Calculated properties

Formula, Symmetry, Functional, Result
CdInSbTe, R3m, r2SCAN with spin-orbit coupling, r2SCAN valence-band split-off energy 0.690 eV; r²SCAN spin-splitting energy ΔE at the VBM 0.000 meV; linear spin-splitting coefficient at the valence band maximum (r2SCAN) 0.03 eV Å; relative weight of the Rashba component in the r2SCAN valence-band-edge spin texture 0.00 %; CBM spin splitting (r2SCAN) 11 meV
rocksalt SrTe, -, r2SCAN with spin-orbit coupling, r2SCAN valence-band split-off energy 0.852 eV; r²SCAN spin-splitting energy ΔE at the VBM 0.000 meV; linear spin-splitting coefficient at the valence band maximum (r2SCAN) 0.00 eV Å; relative weight of the Rashba component in the r2SCAN valence-band-edge spin texture 0.00 %; CBM spin splitting (r2SCAN) 0.000 meV
vacancy-ordered double perovskite Rb2SnBr6, Fm-3m, r2SCAN with spin-orbit coupling, r2SCAN valence-band split-off energy 0.314 eV; r²SCAN spin-splitting energy ΔE at the VBM 0.000 meV; linear spin-splitting coefficient at the valence band maximum (r2SCAN) 0.00 eV Å; relative weight of the Rashba component in the r2SCAN valence-band-edge spin texture 0.00 %; CBM spin splitting (r2SCAN) 0.000 meV
stannite Cu2CdSiTe4, I-42m, r2SCAN with spin-orbit coupling, r2SCAN valence-band split-off energy 0.516 eV; r²SCAN spin-splitting energy ΔE at the VBM 0.000 meV; linear spin-splitting coefficient at the valence band maximum (r2SCAN) 0.11 eV Å; relative weight of the Rashba component in the r2SCAN valence-band-edge spin texture 0.00 %; single-axis spin fraction at the valence band edge in r²SCAN 50 %
MgCd3Te4, P-43m, r2SCAN with spin-orbit coupling, r2SCAN valence-band split-off energy 0.824 eV; r²SCAN spin-splitting energy ΔE at the VBM 0.000 meV; CBM spin splitting (r2SCAN) 0.000 meV; r2SCAN k-linear spin-splitting coefficient at the CBM 0.00 eV Å; Rashba contribution to the spin texture at the conduction band edge (r2SCAN) 0.00 %
BeCdSi2As4, I-4, r2SCAN with spin-orbit coupling, r2SCAN valence-band split-off energy 0.292 eV; r²SCAN spin-splitting energy ΔE at the VBM 0.000 meV; linear spin-splitting coefficient at the valence band maximum (r2SCAN) 0.01 eV Å; relative weight of the Rashba component in the r2SCAN valence-band-edge spin texture 0.00 %; CBM spin splitting (r2SCAN) 0.000 meV
ordered Mg0.25Cd0.75S, "P-43m, No. 215", r2SCAN with spin-orbit coupling, r2SCAN valence-band split-off energy 0.052 eV; r²SCAN spin-splitting energy ΔE at the VBM 0.000 meV; CBM spin splitting (r2SCAN) 0.000 meV; r2SCAN k-linear spin-splitting coefficient at the CBM 0.00 eV Å; Rashba contribution to the spin texture at the conduction band edge (r2SCAN) 0.00 %
InZnAsTe, "R3m, No. 160", r2SCAN with spin-orbit coupling, r2SCAN valence-band split-off energy 0.543 eV; r²SCAN spin-splitting energy ΔE at the VBM 0.000 meV; linear spin-splitting coefficient at the valence band maximum (r2SCAN) 0.02 eV Å; relative weight of the Rashba component in the r2SCAN valence-band-edge spin texture 0.00 %; CBM spin splitting (r2SCAN) 0.000 meV
BeZn3Te4, "P-43m, No. 215", r2SCAN with spin-orbit coupling, r2SCAN valence-band split-off energy 0.879 eV; r²SCAN spin-splitting energy ΔE at the VBM 0.000 meV; CBM spin splitting (r2SCAN) 4 meV; valley splitting at the valence band maximum (r2SCAN) 0.000 meV
BeZn3Se4, "I-42m, No. 121", r2SCAN with spin-orbit coupling, r2SCAN valence-band split-off energy 0.384 eV; r²SCAN spin-splitting energy ΔE at the VBM 0.000 meV; linear spin-splitting coefficient at the valence band maximum (r2SCAN) 0.00 eV Å; relative weight of the Rashba component in the r2SCAN valence-band-edge spin texture 0.00 %; CBM spin splitting (r2SCAN) 0.000 meV
HfNa2Se3, "C2/m, No. 12", r2SCAN with spin-orbit coupling, r2SCAN valence-band split-off energy 0.472 eV; r²SCAN spin-splitting energy ΔE at the VBM 0.000 meV; linear spin-splitting coefficient at the valence band maximum (r2SCAN) 0.00 eV Å; relative weight of the Rashba component in the r2SCAN valence-band-edge spin texture 0.00 %; CBM spin splitting (r2SCAN) 0.000 meV
CuAlTe2, I-42d, r2SCAN with spin-orbit coupling, r2SCAN valence-band split-off energy 0.486 eV; r²SCAN spin-splitting energy ΔE at the VBM 0.000 meV; linear spin-splitting coefficient at the valence band maximum (r2SCAN) 0.12 eV Å; relative weight of the Rashba component in the r2SCAN valence-band-edge spin texture 0.00 %; single-axis spin fraction at the valence band edge in r²SCAN 50 %
HfOS, P213, r2SCAN with spin-orbit coupling, r2SCAN valence-band split-off energy 0.204 eV; r²SCAN spin-splitting energy ΔE at the VBM 0.000 meV; CBM spin splitting (r2SCAN) 74 meV; valley splitting at the valence band maximum (r2SCAN) 0.000 meV
Ga2SiTe, "I-42d, No. 122", r2SCAN with spin-orbit coupling, r2SCAN valence-band split-off energy 0.434 eV; r²SCAN spin-splitting energy ΔE at the VBM 0.000 meV; linear spin-splitting coefficient at the valence band maximum (r2SCAN) 0.05 eV Å; relative weight of the Rashba component in the r2SCAN valence-band-edge spin texture 0.00 %; CBM spin splitting (r2SCAN) 0.000 meV